ZnGaInO4 (space group P2/m), vacant In site complexed with a Sn dopant on a Ga site, cations ordered, In site, first shell of 6 O with mean distance 2.19 Å, m_tot = 2 μB at q = +2 and 1 μB at q = +1 | HSE06 + one-dimensional multiphonon theory (remark: the same atoms are lower as another defect; from an extrapolated curve; other routes probably dominate; such values missed their lab check badly, and real capture can be far faster) | direct nonradiative multiphonon electron capture cross section at T = 300 K, initial charge state +2: 6.1e-18 cm² | direct nonradiative multiphonon electron capture cross section at T = 150 K, initial charge state +2: 7.3e-19 cm² | direct nonradiative multiphonon electron capture cross section at T = 450 K, initial charge state +2: 3e-17 cm² | electron trapping coefficient at 300 K via direct multiphonon emission, trap charge state +2 prior to capture: 1.4e-10 cm³/s | activation energy of the electron capture cross-section near 300 K, charge state +2: 0.10 eV
amorphous indium gallium zinc oxide with an atomic ratio of In:Ga:Zn = 2:3:1, O atom (neighbours Ga at 1.93 Å (which has 5 O), Zn at 1.98 Å (4 O), In at 2.14 Å (6 O); 3.54 Å from the defect) at an O vacancy with one H 2.0 Å away (charge -1; as H on metal; the missing O was bonded to 1 In and 2 Ga; the metals nearest to the vacant site are In at 1.5 Å, Ga at 2.0 Å, Ga at 2.6 Å, Zn at 3.3 Å and Ga at 3.4 Å) | LAK on r²SCAN geometries (remark: such values missed their lab check; a learned potential made the glass; it may ionize in a larger cell; metals trap two of the electrons, and in HSE06 such forms are almost never as stable as charge +1) | ¹⁷O quadrupole coupling constant (C_Q): -3.15 MHz | electric-field-gradient (EFG) asymmetry η: 0.40
uncovered (110) surface of TiO2 with the rutile structure, ordered monolayer of the alcohol C4H10O (R-OH → RO* + H*, R = butyl, H* on a surface anion), grafting density 2.61 molecules/nm², 1 per simulation cell | optB88-vdW on rev-vdW-DF2 geometries (remark: this kind of calculation missed its lab check; sensitive to the slab's thickness; such changes were mostly too negative) | vacuum level shift ΔE_vac on coating, excluding band bending: -1.43 eV
(Sr, Zr)-codoped w-AlN with Sr on 4.17% and Zr on 4.17% of cation sites, unstressed, one Al44Sr2Zr2N48 SQS, +P to −P along the lowest unconstrained path located, 48 f.u. switched | DFT-LDA (remark: not checked against measurements) | energy barrier to polarisation reversal, ΔEb: 78.4 meV per formula unit
surface step Ni(C2H5)Cl* + H* ⟶ NiCl* + C2H6* on Ni2Al3(10-11) terminated by Al | RPBE//rev-vdW-DF2 (remark: the saddle is only one stage's, and another may be higher; DFT didn't follow the whole path) | E_act vs. separately adsorbed reactants: 0.87 eV
Pca2₁ Hf0.5Zr0.5O2 with Y on 6.25% and Ta on 6.25% of the cation sites, (001) film, -2% biaxial strain, Hf14Zr14Y2Ta2O64 SQS cell, homogeneous polarization switching via Pbcm with O crossing the cation planes | r²SCAN+rVV10 | saddle-point volume per cation site: 32.50 Å^3 | computed electronic band gap (at the transition state): 4.1 eV
Q³ α-cristobalite SiO2(101) surface (4.9 SiOH nm⁻²), band of the Si-O stretch of OH bonded to Si (one mode per cell) at the reacting site after the step Hf-O-H* + Ti(OMe)4 → Hf-O-Ti(OMe)3* + MeOH (earlier: HfCl4 binds at O-H and loses Cl as HCl, then H2O replaces the grafted group's Cl with OH, releasing HCl (three times)), lateral cell size 1.6 nm² | DFT (PBEsol) (remark: the product may have lower forms) | d_avg of the bonds involved in the stretching mode: 1.621 angstrom
Ir in place of one Al atom in the top plane of the Al/Ir-terminated IrAl(110) surface | rev-vdW-DF2 (remark: this method missed its lab check on pure metals) | Ir_Al defect formation energy with chemical potentials from solid Ir and solid Al: 3.03 eV | energy change on moving the impurity to this site from an equivalent site 4.4 Å below the surface: -0.98 eV
a single Co adatom at a B step (with a triangular microfacet) of Pd(111) | DFT (PBEsol) (remark: the adatom is metastable, as it's lower once it enters or rearranges the surface) | adsorption energy difference between the foot of the step and the terrace (step minus terrace, negative if the step is favored): -0.880 eV
Si vacancy with added 4 H near the interface of pseudomorphic Si0.75Ge0.25 on Si(001), 3.4 angstroms inside the Si0.75Ge0.25 from interface 1 | r2SCAN meta-GGA (remark: one site in one model; a nearby site is lower; a lower state of another sort isn't counted; not checked against measurements) | binding energy (positive if bound) relative to 4 separate atoms of interstitial H 8.3 Å into the Si0.75Ge0.25 (Fermi level at the VBM of Si0.75Ge0.25): 7.76 eV
amorphous indium gallium zinc oxide with an atomic ratio of In:Ga:Zn = 1:3:6, O atom (of those within 4 Å) whose 1s level changes most at an O vacancy (charge +2) | LAK ΔSCF on r²SCAN geometries (remark: not checked against measurements; a learned potential made the glass; without the cell's charged background, about 0.2 eV higher per unit of positive charge; some sites aren't minima in HSE06; most sites include a lasting rearrangement of the glass) | ΔBE(O 1s) vs. the defect-free film's O mean, avg. of the 6 sites bonded to 1 Ga + 3 Zn: 0.84 eV | mean O 1s binding energy of the 4 sites bound to 1 In, 1 Ga and 1 Zn minus that of all O atoms in the defect-free film: -0.06 eV | mean O 1s binding energy of the 7 sites bound to 1 In, 1 Ga and 2 Zn minus that of all O atoms in the defect-free film: 0.60 eV | ΔBE(O 1s) vs. the defect-free film's O mean, avg. of the 3 sites bonded to 1 In + 3 Zn: 0.09 eV | O 1s XPS binding-energy shift from the element's average in the defect-free film (mean over the 3 sites 4-fold coordinated by Zn): 0.41 eV
mono-H-terminated Ge(111), one H per top-layer Ge, etch step (*Ge)SiH3 + H(g) → *Ge• + SiH4(g) (H• breaking the last Si-Ge back bond, from the Si side), lateral cell area of 1.25 nm² | rev-vdW-DF2//r²SCAN+rVV10 (remark: not checked against measurements) | reaction energy at infinite separation of both reactants and products: -1.34 eV | reaction energy from the separated reactants to the adsorbed products, before desorption: -1.52 eV | E_des of the gaseous product: 0.18 eV
silicon-rich hydrogenated amorphous silicon nitride (SiN:H) with 13% H (modelled as Si52N56H16), reaction Si-Si + NH3 → Si-NH2 + H-Si of one molecule with one Si-Si bond, mean over 3 typical bonds | r²SCAN on r²SCAN+rVV10 geometries (remark: the same calculation in r2SCAN+rVV10 missed its lab check on reaction energies; the glass is a bond-switching model; many such bonds gave no path) | overall reaction energy from the free gas molecule and guest-free glass to the product (negative if downhill): 1.01 eV
monoclinic ZrO2 (space group P21/c), C on O's site next to Ca on Zr's site, charge -1, spin 1/2, on the O site with 3 Zr at a mean 2.09 Å, about C1 symmetry, nucleus: C with 1 O at 1.44 Å and 2 Zr at 2.15 to 2.25 Å, part of the defect and with the most spin | r²SCAN on HSE06 geometries (remark: in a test radical the isotropic part was over 25% off the all-electron value) | ¹³C Fermi contact term a: 141 MHz | ¹³C anisotropic hyperfine parameter b (A∥ = a + 2b): 63.1 MHz
formation of [Ti(C2H6O7P2)(H2O)4]⁺ from [Ti(H2O)6]³⁺ and C2H6O7P2²⁻ in aqueous solution with release of 2 H2O, ligand, in any protonation state: 1-hydroxyethane-1,1-diphosphonate | r²SCAN-D4/SMD//B3LYP-D4 with no outer waters (remark: the same calculation in ωB97M-V/SMD missed its lab check; the method's mean absolute error on like measurements is 10.1 log units) | common logarithm of the equilibrium binding constant at 25 °C: 24.2
bixbyite In2O3 (space group Ia-3), Co on In's site, S6-symmetric In site, neutral | PBEsol (partly with r²SCAN force constants) + T-matrix (remark: not checked against measurements) | minimum resonant phonon-scattering frequency, sharp or broad, from the phase shifts δ(ω): 4.6 THz
F/a-Al2O3 at 7.2 F atoms nm⁻², C atom (bonded to O and 2 C; one of 2 alike) of intact adsorbed acetylacetone (enol), at a coverage of 0.90/nm² | HSE06 ΔSCF on r²SCAN+rVV10 geometries (remark: not checked against measurements; one small patch, and a learned potential made the glass; the surface is metastable, as it has a lower form; less sure, as electrons probably drifted into a level that the hole pulls down) | ΔBE of C 1s with respect to C bonded to O and 2 C in isolated acetylacetone (C-O 1.25 Å, C-C 1.43 to 1.50 Å): 1.14 eV
Mo3Si (space group Pm-3n), interstitial B atom, additional low-energy B_i geometry, neighbours Mo ×5 and Si ×2, nearest pristine-lattice Mo site at 1.51 Å | RPBE on rescaled r²SCAN geometries (remark: not checked against measurements) | relative energy E_rel with respect to the site most favoured by r2SCAN (B with 1 Si and 4 Mo neighbours, no zero-point correction): 0.08 eV
p(2×1)-O/Mo(110) (0.5 ML, threefold hollow), surface Mo atom (bonded to O and 10 Mo, and to N of the adsorbate; 0.9 Å below the adsorbate-free surface's top heavy atom) beside intact adsorbed Hf(NEtMe)4, at a coverage of 0.55/nm² | r²SCAN on r²SCAN+rVV10 geometries (remark: at best metastable, as a reacted form is lower) | ground-state Bader charge of Mo: 0.56 e | Mo Bader charge (core-hole state, incl. hole charge): 0.12 e
amorphous HfO2 with 6.7 F per nm², Ti atom (bonded to 4 Cl, and to O and F of the surface) of intact adsorbed TiCl4, coverage 0.84 per nm² | r²SCAN ΔSCF on r²SCAN+rVV10 geometries (remark: its lab check passed, but had no case like this; one small patch, and a learned potential made the glass; the surface is metastable, as it has a lower form; its calibration, in a metal, may not carry over; a bond of the surface opens; less sure, as electrons probably drifted into a level that the hole pulls down; less sure for a transition metal in a compound) | EB(Ti 2p3/2) (adsorbate-free surface E_vac = 0, calibrated to one experimental line): 463.61 eV
rhombohedral InGaZnO4 (R3m) with Br substituting for 6.25% of the O (3.1×10²¹ dopants per cm³), Ga, Zn in separate layers, ordered array of neutral dopants, site adjacent to 1 Ga and 3 Zn atoms, undoped-host r2SCAN cell, site point group 3m, SOC off | LAK on r²SCAN geometries (remark: not checked against measurements; the structure may be peculiar to so small a cell) | unfolded-band spectral weight at kF: 64 % | bromine admixture in the band at the Fermi energy: 1.0 % | contribution of the replaced host atom to the band at the Fermi surface before doping: 2.6 %
the transition state of the gas-phase oxidative addition Ir(acac)(CO)2 + HBr → IrH(acac)Br(CO)2, singlet path; acac: acetylacetonate | ωB97X-D3(BJ) | unsigned imaginary frequency νi: 471 cm-1 | Hirshfeld partial charge summed over the first reactant's atoms: 0.23 e
F diffusion toward the bulk at the Si-terminated IrSi(011) surface, axes b < a < c, the most weakly bound atom of an adsorbed layer of 5.1 F atoms/nm² (4 per cell), with the others left on the surface, from its most stable site up to 2.15 Å deep to that 2.15 to 4.3 Å deep | rev-vdW-DF2 + harmonic transition-state theory (remark: not checked against measurements; a host atom moved far off its site; a whole plane shifted sideways, so it may depend on the slab's size) | base-10 logarithm of the rate constant in s⁻¹ at 200 °C: -4.6 | base-10 logarithm of the rate constant in s⁻¹ at 300 °C: -1.7 | base-10 logarithm of the rate constant in s⁻¹ at 400 °C: 0.4
reaction Ni(cyclo[C(CHCH3)CHCHCHCH])(EtCp)* → Ni(EtCp)* + cyclo[C(CHCH3)CHCHCHCH]* on Ni/Si-terminated NiSi(010) (axes b < a < c) | optB88-vdW//rev-vdW-DF2 (remark: the same calculation in rev-vdW-DF2 missed its lab check; an adsorbate's ring lies on the surface, and has nearly left its metal; the surface itself rearranges) | Ea from the adsorbed reactant: 0.38 eV